We ran B3LYP-D4/C-PCM with no outer waters on the aqueous [TaF<sub>3</sub>(OH)<sub>2</sub>(H<sub>2</sub>O)] complex (octahedral, singlet) and found that its shortest bonded Ta–F distance is 1.912 Å, its Ta–F bond length (max) is 1.955 Å, its shortest distance from Ta to a coordinated hydroxide oxygen is 1.873 Å, its longest Ta–O(hydroxide) bond length is 1.928 Å and its Ta–OH₂ distance is 2.214 Å.